{"compound": "amorphous indium zinc oxide with an atomic In:Zn ratio of 1:5", "system": "Zn atom (with a share of the trapped electrons; neighbours O at 1.95 and 1.95 Å; nearest metal In at 2.60 Å; 4.07 Å from the defect) at interstitial H (charge -1; as a hydroxyl; nearest metals Zn at 2.5 Å, Zn at 2.5 Å, Zn at 2.6 Å, Zn at 2.7 Å and In at 2.9 Å)", "method": "r²SCAN", "remark": "not checked against measurements; a learned potential made the glass; it may ionize in a larger cell; metals trap two of the electrons, and in HSE06 such forms are almost never as stable as charge +1; includes a lasting rearrangement of the glass; without the cell's charged background, about 0.2 eV higher per unit of positive charge; with the core hole its sign may differ", "initial-state chemical shift of the Zn 1s binding energy from its mean in the defect-free film [eV]": 1.17, "initial-state Zn 1s core-level binding energy shift relative to the same atom in the defect-free structure [eV]": 0.68}
{"compound": "amorphous Ga-Zn oxide (Ga:Zn = 1:1)", "system": "Zn atom (neighbours O at 1.96, 2.00 and 2.02 Å; H at 1.65 Å; nearest metal Zn at 2.93 Å; 1.65 Å from the defect) at interstitial H (charge -1; as H on metal; nearest metals Zn at 1.7 Å, Zn at 1.7 Å, Zn at 3.2 Å, Ga at 3.3 Å and Ga at 3.3 Å)", "method": "r²SCAN", "remark": "not checked against measurements; a learned potential made the glass; usually not the lowest form at this charge; without the cell's charged background, about 0.2 eV higher per unit of positive charge; with the core hole its sign may differ", "initial-state chemical shift of the Zn 1s binding energy from its mean in the defect-free film [eV]": 0.36, "initial-state Zn 1s core-level binding energy shift relative to the same atom in the defect-free structure [eV]": 0.51}
{"compound": "amorphous indium zinc oxide with an atomic In:Zn ratio of 1:2", "system": "Zn atom (bonded to 4 O; 3.40 Å from the defect) at interstitial H (charge -1; as a hydroxyl; nearest metals Zn at 2.2 Å, In at 2.5 Å, Zn at 2.5 Å, Zn at 2.6 Å and Zn at 2.7 Å)", "method": "r²SCAN", "remark": "not checked against measurements; a learned potential made the glass; it may ionize in a larger cell; metals trap two of the electrons, and in HSE06 such forms are almost never as stable as charge +1; includes a lasting rearrangement of the glass; without the cell's charged background, about 0.2 eV higher per unit of positive charge; with the core hole its sign may differ", "initial-state chemical shift of the Zn 1s binding energy from its mean in the defect-free film [eV]": 0.34, "initial-state Zn 1s core-level binding energy shift relative to the same atom in the defect-free structure [eV]": -0.09}
{"compound": "amorphous Ga-Zn oxide (Ga:Zn = 2:1)", "system": "Zn atom (bonded to 3 O and 1 H; to 5 O without the defect; 1.93 Å from the defect) at an O vacancy holding two H (charge 0; as two H on metals; the missing O was bonded to 2 Ga and 2 Zn; nearest metals Ga at 2.2 Å, Ga at 2.4 Å, Zn at 2.5 Å, Zn at 2.6 Å and Ga at 3.6 Å)", "method": "r²SCAN", "remark": "not checked against measurements; a learned potential made the glass; with the core hole its sign may differ", "initial-state chemical shift of the Zn 1s binding energy from its mean in the defect-free film [eV]": 0.89, "initial-state Zn 1s core-level binding energy shift relative to the same atom in the defect-free structure [eV]": 0.69}
{"compound": "amorphous In-Ga-Zn oxide (In:Ga:Zn = 1:1:4)", "system": "Zn atom (bonded to 4 O; 3.15 Å from the defect) at an O vacancy holding one H (charge -1; as H on metal; the missing O was bonded to 2 Ga and 2 Zn; nearest metals Zn at 1.3 Å, Ga at 1.9 Å, Ga at 2.4 Å, Zn at 2.5 Å and Zn at 2.9 Å)", "method": "r²SCAN", "remark": "not checked against measurements; a learned potential made the glass; metals trap two of the electrons, and in HSE06 such forms are almost never as stable as charge +1; without the cell's charged background, about 0.2 eV higher per unit of positive charge; with the core hole its sign may differ", "initial-state chemical shift of the Zn 1s binding energy from its mean in the defect-free film [eV]": -0.15, "initial-state Zn 1s core-level binding energy shift relative to the same atom in the defect-free structure [eV]": -0.04}
{"compound": "amorphous InGaZnO_x (In/Ga/Zn molar ratio 1/3/6)", "system": "Zn atom (bonded to 5 O; 3.71 Å from the defect) at interstitial H (charge -1; as H on metal; nearest metals In at 1.8 Å, Zn at 1.9 Å, Zn at 2.5 Å, Zn at 3.0 Å and Zn at 3.0 Å)", "method": "r²SCAN", "remark": "not checked against measurements; a learned potential made the glass; usually not the lowest form at this charge; without the cell's charged background, about 0.2 eV higher per unit of positive charge; with the core hole its sign may differ", "initial-state chemical shift of the Zn 1s binding energy from its mean in the defect-free film [eV]": -0.10, "initial-state Zn 1s core-level binding energy shift relative to the same atom in the defect-free structure [eV]": 0.00}
{"compound": "amorphous indium zinc oxide with an atomic In:Zn ratio of 2:1", "system": "Zn atom (bonded to 4 O; 4.00 Å from the defect) at an O vacancy holding one H (charge +1; as H on metal; the missing O was bonded to 4 In; nearest metals In at 2.1 Å, In at 2.2 Å, In at 2.4 Å, In at 2.8 Å and Zn at 3.7 Å)", "method": "r²SCAN", "remark": "not checked against measurements; a learned potential made the glass; the structure isn't a minimum in HSE06; without the cell's charged background, about 0.2 eV higher per unit of positive charge; with the core hole its sign may differ", "initial-state chemical shift of the Zn 1s binding energy from its mean in the defect-free film [eV]": -0.09, "initial-state Zn 1s core-level binding energy shift relative to the same atom in the defect-free structure [eV]": 0.13}
{"compound": "amorphous indium zinc oxide with an atomic In:Zn ratio of 1:3", "system": "Zn atom (bonded to 4 O; 3.16 Å from the defect) at an O vacancy with one H 3.0 Å away (charge -1; as H on metal; the missing O was bonded to 1 In and 3 Zn; the metals nearest to the vacant site are Zn at 1.4 Å, Zn at 1.5 Å, In at 2.1 Å, Zn at 2.5 Å and Zn at 3.2 Å)", "method": "r²SCAN", "remark": "not checked against measurements; a learned potential made the glass; it may ionize in a larger cell; metals trap two of the electrons, and in HSE06 such forms are almost never as stable as charge +1; without the cell's charged background, about 0.2 eV higher per unit of positive charge; with the core hole its sign may differ", "initial-state chemical shift of the Zn 1s binding energy from its mean in the defect-free film [eV]": -0.14, "initial-state Zn 1s core-level binding energy shift relative to the same atom in the defect-free structure [eV]": -0.53}
{"compound": "amorphous InGaZnO_x (In/Ga/Zn molar ratio 3/1/1)", "system": "Zn atom (bonded to 3 O; to 4 O without the defect; 2.57 Å from the defect) at an O vacancy holding one H (charge +1; as H on metal; the missing O was bonded to 3 In and 1 Zn; nearest metals In at 2.1 Å, In at 2.2 Å, Zn at 2.6 Å, In at 2.7 Å and Zn at 2.9 Å)", "method": "r²SCAN", "remark": "not checked against measurements; a learned potential made the glass; without the cell's charged background, about 0.2 eV higher per unit of positive charge; with the core hole its sign may differ", "initial-state chemical shift of the Zn 1s binding energy from its mean in the defect-free film [eV]": 0.73, "initial-state Zn 1s core-level binding energy shift relative to the same atom in the defect-free structure [eV]": 0.74}
{"compound": "amorphous InGaZnO_x (In/Ga/Zn molar ratio 1/2/1)", "system": "Zn atom (bonded to 4 O; 2.92 Å from the defect) at an O vacancy holding one H (charge -1; as H on metal; the missing O was bonded to 1 In, 1 Ga and 1 Zn; nearest metals Ga at 1.6 Å, Zn at 1.7 Å, In at 2.5 Å, Zn at 3.2 Å and Ga at 3.2 Å)", "method": "r²SCAN", "remark": "not checked against measurements; a learned potential made the glass; metals trap two of the electrons, and in HSE06 such forms are almost never as stable as charge +1; without the cell's charged background, about 0.2 eV higher per unit of positive charge; with the core hole its sign may differ", "initial-state chemical shift of the Zn 1s binding energy from its mean in the defect-free film [eV]": 0.08, "initial-state Zn 1s core-level binding energy shift relative to the same atom in the defect-free structure [eV]": 0.07}
{"compound": "amorphous In-Ga-Zn oxide (In:Ga:Zn = 4:2:3)", "system": "Zn atom (bonded to 3 O and 1 H; to 4 O without the defect; 2.13 Å from the defect) at an O vacancy with one H 2.7 Å away (charge -1; as H on metal; the missing O was bonded to 1 In, 1 Ga and 1 Zn; the metals nearest to the vacant site are Zn at 1.8 Å, In at 1.8 Å, In at 2.8 Å, In at 2.9 Å and Ga at 3.1 Å)", "method": "r²SCAN", "remark": "not checked against measurements; a learned potential made the glass; metals trap two of the electrons, and in HSE06 such forms are almost never as stable as charge +1; without the cell's charged background, about 0.2 eV higher per unit of positive charge; with the core hole its sign may differ", "initial-state chemical shift of the Zn 1s binding energy from its mean in the defect-free film [eV]": 0.48, "initial-state Zn 1s core-level binding energy shift relative to the same atom in the defect-free structure [eV]": 0.52}
{"compound": "amorphous In-Ga-Zn oxide (In:Ga:Zn = 5:1:3)", "system": "Zn atom (bonded to 4 O; 3.49 Å from the defect) at an O vacancy holding one H (charge +1; as H on metal; the missing O was bonded to 1 In, 1 Ga and 1 Zn; nearest metals Ga at 1.7 Å, Zn at 1.8 Å, In at 2.3 Å, Zn at 3.4 Å and In at 3.5 Å)", "method": "r²SCAN", "remark": "not checked against measurements; a learned potential made the glass; without the cell's charged background, about 0.2 eV higher per unit of positive charge; with the core hole its sign may differ", "initial-state chemical shift of the Zn 1s binding energy from its mean in the defect-free film [eV]": 0.40, "initial-state Zn 1s core-level binding energy shift relative to the same atom in the defect-free structure [eV]": 0.01}
{"compound": "amorphous In-Ga-Zn oxide (In:Ga:Zn = 5:1:6)", "system": "Zn atom (bonded to 4 O; 3.34 Å from the defect) at an O vacancy (charge 0; the missing O was bonded to 1 In and 2 Zn; nearest metals In at 1.3 Å, Zn at 1.7 Å, Zn at 2.7 Å, Zn at 2.8 Å and Zn at 3.2 Å)", "method": "r²SCAN", "remark": "not checked against measurements; a learned potential made the glass; includes a lasting rearrangement of the glass; with the core hole its sign may differ", "initial-state chemical shift of the Zn 1s binding energy from its mean in the defect-free film [eV]": 0.03, "initial-state Zn 1s core-level binding energy shift relative to the same atom in the defect-free structure [eV]": 0.06}
{"compound": "amorphous gallium zinc oxide with an atomic Ga:Zn ratio of 1:5", "system": "Zn atom (bonded to 5 O; 3.84 Å from the defect) at an O vacancy (charge +2; the missing O was bonded to 1 Ga and 3 Zn; nearest metals Zn at 1.8 Å, Zn at 2.1 Å, Zn at 2.3 Å, Ga at 2.5 Å and Zn at 3.2 Å)", "method": "r²SCAN", "remark": "not checked against measurements; a learned potential made the glass; without the cell's charged background, about 0.2 eV higher per unit of positive charge; with the core hole its sign may differ", "initial-state chemical shift of the Zn 1s binding energy from its mean in the defect-free film [eV]": -0.09, "initial-state Zn 1s core-level binding energy shift relative to the same atom in the defect-free structure [eV]": 0.17}
{"compound": "amorphous InGaZnO_x (In/Ga/Zn molar ratio 2/1/3)", "system": "Zn atom (bonded to 4 O; 2.78 Å from the defect) at interstitial H (charge -1; as a hydroxyl; nearest metals Zn at 2.2 Å, In at 2.4 Å, In at 2.6 Å, Zn at 2.7 Å and Zn at 2.8 Å)", "method": "r²SCAN", "remark": "not checked against measurements; a learned potential made the glass; it may ionize in a larger cell; metals trap two of the electrons, and in HSE06 such forms are almost never as stable as charge +1; without the cell's charged background, about 0.2 eV higher per unit of positive charge; with the core hole its sign may differ", "initial-state chemical shift of the Zn 1s binding energy from its mean in the defect-free film [eV]": -0.28, "initial-state Zn 1s core-level binding energy shift relative to the same atom in the defect-free structure [eV]": -0.01}
{"compound": "amorphous In-Zn oxide (In:Zn = 1:1)", "system": "Zn atom (bonded to 4 O; 3.44 Å from the defect) at an O vacancy (charge +2; the missing O was bonded to 4 In; nearest metals In at 2.3 Å, In at 2.5 Å, In at 2.7 Å, In at 2.8 Å and Zn at 3.1 Å)", "method": "r²SCAN", "remark": "not checked against measurements; a learned potential made the glass; includes a lasting rearrangement of the glass; without the cell's charged background, about 0.2 eV higher per unit of positive charge; with the core hole its sign may differ", "initial-state chemical shift of the Zn 1s binding energy from its mean in the defect-free film [eV]": 0.56, "initial-state Zn 1s core-level binding energy shift relative to the same atom in the defect-free structure [eV]": 0.22}
{"compound": "amorphous InGaZnO_x (In/Ga/Zn molar ratio 1/1/2)", "system": "Zn atom (bonded to 5 O; to 3 O without the defect; 3.83 Å from the defect) at an O vacancy (charge 0; the missing O was bonded to 2 In and 1 Ga; nearest metals Ga at 1.5 Å, In at 1.7 Å, In at 2.2 Å, Ga at 3.3 Å and Ga at 3.5 Å)", "method": "r²SCAN", "remark": "not checked against measurements; a learned potential made the glass; with the core hole its sign may differ", "initial-state chemical shift of the Zn 1s binding energy from its mean in the defect-free film [eV]": 0.04, "initial-state Zn 1s core-level binding energy shift relative to the same atom in the defect-free structure [eV]": -0.57}
{"compound": "amorphous InGaZnO_x (In/Ga/Zn molar ratio 3/2/1)", "system": "Zn atom (bonded to 4 O; 3.80 Å from the defect) at an O vacancy (charge 0; the missing O was bonded to 1 In, 1 Ga and 1 Zn; nearest metals Zn at 1.5 Å, Ga at 1.7 Å, In at 2.5 Å, In at 3.1 Å and Ga at 3.4 Å)", "method": "r²SCAN", "remark": "not checked against measurements; a learned potential made the glass; with the core hole its sign may differ", "initial-state chemical shift of the Zn 1s binding energy from its mean in the defect-free film [eV]": 0.26, "initial-state Zn 1s core-level binding energy shift relative to the same atom in the defect-free structure [eV]": -0.03}
{"compound": "amorphous Ga-Zn oxide (Ga:Zn = 1:2)", "system": "Zn atom (bonded to 4 O; 3.24 Å from the defect) at an O vacancy holding two H (charge 0; as two H on metals; the missing O was bonded to 1 Ga and 3 Zn; nearest metals Ga at 1.8 Å, Zn at 2.1 Å, Zn at 2.2 Å, Zn at 3.1 Å and Zn at 3.2 Å)", "method": "r²SCAN", "remark": "not checked against measurements; a learned potential made the glass; includes a lasting rearrangement of the glass; with the core hole its sign may differ", "initial-state chemical shift of the Zn 1s binding energy from its mean in the defect-free film [eV]": 0.04, "initial-state Zn 1s core-level binding energy shift relative to the same atom in the defect-free structure [eV]": 0.02}
{"compound": "amorphous indium zinc oxide with an atomic In:Zn ratio of 5:1", "system": "Zn atom (bonded to 4 O; 2.34 Å from the defect) at two interstitial H from a split H2 (charge 0; as one H on metal and a hydroxyl; the metals nearest to either H are In at 1.8 Å, Zn at 2.3 Å, In at 2.6 Å, In at 2.8 Å and In at 3.2 Å)", "method": "r²SCAN", "remark": "not checked against measurements; a learned potential made the glass; with the core hole its sign may differ", "initial-state chemical shift of the Zn 1s binding energy from its mean in the defect-free film [eV]": 0.17, "initial-state Zn 1s core-level binding energy shift relative to the same atom in the defect-free structure [eV]": 0.25}
{"compound": "amorphous gallium zinc oxide with an atomic Ga:Zn ratio of 5:1", "system": "Zn atom (bonded to 5 O; to 4 O without the defect; 3.73 Å from the defect) at an O vacancy with one H 2.9 Å away (charge -1; as H on metal; the missing O was bonded to 3 Ga; the metals nearest to the vacant site are Ga at 1.5 Å, Ga at 1.6 Å, Ga at 2.1 Å, Ga at 3.1 Å and Ga at 3.5 Å)", "method": "r²SCAN", "remark": "not checked against measurements; a learned potential made the glass; metals trap two of the electrons; without the cell's charged background, about 0.2 eV higher per unit of positive charge; with the core hole its sign may differ", "initial-state chemical shift of the Zn 1s binding energy from its mean in the defect-free film [eV]": -0.26, "initial-state Zn 1s core-level binding energy shift relative to the same atom in the defect-free structure [eV]": -0.16}
{"compound": "amorphous In-Ga-Zn oxide (In:Ga:Zn = 2:1:2)", "system": "Zn atom (bonded to 4 O; 2.40 Å from the defect) at interstitial H (charge +1; as a hydroxyl; nearest metals Zn at 2.4 Å, Zn at 2.5 Å, Zn at 2.5 Å, In at 2.6 Å and In at 3.0 Å)", "method": "r²SCAN", "remark": "not checked against measurements; a learned potential made the glass; includes a lasting rearrangement of the glass; without the cell's charged background, about 0.2 eV higher per unit of positive charge; with the core hole its sign may differ", "initial-state chemical shift of the Zn 1s binding energy from its mean in the defect-free film [eV]": -0.15, "initial-state Zn 1s core-level binding energy shift relative to the same atom in the defect-free structure [eV]": -0.17}
{"compound": "amorphous InGaZnO4 cooled from the melt at 3 K/ps", "system": "Zn atom (bonded to 4 O; 2.74 Å from the defect) at interstitial H (charge +1; as a hydroxyl; nearest metals In at 2.6 Å, In at 2.6 Å, In at 2.6 Å, Zn at 2.7 Å and Zn at 3.0 Å)", "method": "r²SCAN", "remark": "not checked against measurements; a learned potential made the glass; without the cell's charged background, about 0.2 eV higher per unit of positive charge; with the core hole its sign may differ", "initial-state chemical shift of the Zn 1s binding energy from its mean in the defect-free film [eV]": -0.10, "initial-state Zn 1s core-level binding energy shift relative to the same atom in the defect-free structure [eV]": 0.12}
{"compound": "amorphous InGaZnO_x (In/Ga/Zn molar ratio 2/1/1)", "system": "Zn atom (bonded to 5 O; to 4 O without the defect; 3.54 Å from the defect) at an O vacancy with one H 2.6 Å away (charge -1; as H on metal; the missing O was bonded to 2 In and 2 Zn; the metals nearest to the vacant site are Zn at 1.6 Å, In at 1.9 Å, In at 2.1 Å, Zn at 2.5 Å and Zn at 3.5 Å)", "method": "r²SCAN", "remark": "not checked against measurements; a learned potential made the glass; metals trap two of the electrons, and in HSE06 such forms are almost never as stable as charge +1; without the cell's charged background, about 0.2 eV higher per unit of positive charge; with the core hole its sign may differ", "initial-state chemical shift of the Zn 1s binding energy from its mean in the defect-free film [eV]": 0.03, "initial-state Zn 1s core-level binding energy shift relative to the same atom in the defect-free structure [eV]": 0.16}